We ran DFT (r2SCAN) on interstitial N next to a vacancy of Al in Al3Ni (Pnma) (vacancy on the 8d Al site) (remark: not checked against measurements; a lower pair with a displaced host atom isn't counted; only metastable, as the same atoms are lower as a pair) and found that its formation energy relative to the most stable N site in the extreme Al-rich limit, where a native defect has zero formation energy is 2.83 eV, its formation energy relative to the most stable N site in the extreme Ni-rich limit, where a native defect has zero formation energy is 1.37 eV and its formation energy relative to the most stable N site, at the midpoint of the chemical potential range is 1.70 eV.